- Bi2 Mn3 O2 Sr2 (No. 139): r2SCAN meta-GGA slope of ln(magnetic moment) vs. ln(volume) 0.31, bulk modulus of elasticity 52.8 GPa
- CaTiRuO6 (P-3): r2SCAN meta-GGA slope of ln(magnetic moment) vs. ln(volume) 0.06, bulk modulus of elasticity 97.9 GPa
- Cr4 Mo1 V3 (No. 47): r2SCAN meta-GGA slope of ln(magnetic moment) vs. ln(volume) 4.60, bulk modulus of elasticity 149 GPa
- Cr1 Fe1 Ge1 Ru1 (No. 216): r2SCAN meta-GGA slope of ln(magnetic moment) vs. ln(volume) 3.22, bulk modulus of elasticity 207 GPa
- Au1 Sn1 Ti6 (No. 200): r2SCAN meta-GGA slope of ln(magnetic moment) vs. ln(volume) 8.23, bulk modulus of elasticity 129 GPa
- Fe5 V4 Zn1 (No. 123): r2SCAN meta-GGA slope of ln(magnetic moment) vs. ln(volume) 2.23, bulk modulus of elasticity 121 GPa
- Co2 Ni3 (No. 139): r2SCAN meta-GGA slope of ln(magnetic moment) vs. ln(volume) 0.46, bulk modulus of elasticity 223 GPa
- La4 Mg1 Sc1 (No. 123): r2SCAN meta-GGA slope of ln(magnetic moment) vs. ln(volume) 2.13, bulk modulus of elasticity 27.3 GPa
- Nd1 Ni1 O2 (No. 123): r²SCAN+U (remark: 4f moments left out) slope of ln(magnetic moment) vs. ln(volume) 0.34, bulk modulus of elasticity 161 GPa
- B2 Ce1 Ir3 (No. 191): r2SCAN meta-GGA slope of ln(magnetic moment) vs. ln(volume) 0.94, bulk modulus of elasticity 258 GPa
- Fe1 Ru3 Sc4 (No. 139): r2SCAN meta-GGA slope of ln(magnetic moment) vs. ln(volume) 1.13, bulk modulus of elasticity 131 GPa
- Fe3 Ge1 Hf2 (No. 166): r2SCAN meta-GGA slope of ln(magnetic moment) vs. ln(volume) 1.62, bulk modulus of elasticity 156 GPa